Calculated properties

[HSEsol] Au3InGaSb (space group P21/m), (100) surface, 7.7 Å film (remark: doubtful: the k-mesh, or the interpolation on it, may be too coarse): WF = 4.41 eV
[DFT (PBEsol)] monoclinic Pd5 Te1(110) surface (space group No. 12), 9.2 Å film: WF = 4.95 eV
[r2SCAN meta-GGA] Gd1 In1 Pt2, (10-10) thin film, about 8 Å thick, with Y for the outermost Gd: WF = 3.89 eV
[DFT-LDA] tetragonal In2 Pt1 Sc1(100) surface (space group No. 139), 9.0 Å film: WF = 4.05 eV
[DFT (PBEsol)] orthorhombic Mo1 Nb1 W2(010) surface (space group No. 71), 4.5 Å film: WF = 4.53 eV
[MVS] Au3Sn4, (100) film, about 8 Å thick (on the ordered crystal's own axes): WF = 4.44 eV
[r2SCAN+SOC] TiIr2Ga (space group I4/mmm), (100) surface, 6.1 Å film: WF = 4.56 eV
[DFT (PBEsol)] tetragonal Mg1 N1 Ni1(110) surface (space group No. 123), 6.6 Å film: WF = 4.10 eV